Simulation summary

Hf2Ta2C3 [C2/m] was studied in DFT-r2SCAN, where its bulk modulus equals 231 GPa.

Within HSE06 fit to orders, Ca2AlCrO5 [Ima2] (transition: Néel) is found to have a mean-field Néel temperature by the fit to orders in HSE06 of 306 K, a Curie-Weiss temperature by the fit to orders in HSE06 of -330 K, a magnon bandwidth by the fit to orders in HSE06 of 52 meV and a magnon speed by the fit to orders in HSE06 of 22.3 km/s.

Within DFT-r2SCAN, CuPS [Pbcn, #60] is found to have an energy of formation of -0.3 eV/atom.

Mg2CdTe3 [Cc, #9] was studied in DFT-r2SCAN, where its net moment equals 0.0 μB/atom.

Rb8Co3O8 [C2/m, #12] was studied in DFT-r2SCAN (remark: the magnetic order is undecided), where its net moment equals 0.0 μB/atom.

Within r2SCAN+U, the (110) surface of β-BiFeO3 [Pnma] is found to have a surface energy of 0.9 J/m2.

Within HSE06 with spin-orbit coupling, Na2SnAs2S6 [P-3, #147] is found to have a calculated band gap of 1.6 eV.

BiInO2 [R-3m, #166] (nonmagnetic calculation) was studied in r2SCAN+rVV10, where its volume equals 16 Å³/atom.

The (170) surface of NdRhIn2 [Cmcm] was studied in DFT-PBEsol, where its surface energy equals 1.1 J/m2.

The (011) surface of Co3Al2Sn2 [Immm] was studied in DFT-r2SCAN, where its work function equals 4.5 eV.

Co2CuGe2 [P-6m2, #187] was studied in DFT-r2SCAN, where its net moment equals 0.0 μB/atom.

Ca2Mn3O8 [C2/m, #12] was studied in DFT-r2SCAN, where its density equals 4.16 g/cm³, its energy above competing phases equals -43 meV/atom and its cohesive energy equals 5.34 eV/atom.